First-principles data

We ran DFT (LDA) on AgCoSeS (Cm, No. 8) (remark: doubtful: it includes the strain energy of another functional's geometry) and found that its ΔH_mix relative to AgCoS2 (R-3m) and AgCoSe2 (R-3m) is -1.799 meV/atom.

We ran DFT (r2SCAN) on Ag3Co3Se5S (Cm, No. 8) (remark: doubtful: the cell and its end members may not have kept one structure) and found that its ΔH_mix relative to AgCoS2 (R-3m) and AgCoSe2 (R-3m) is 6.064 meV/atom.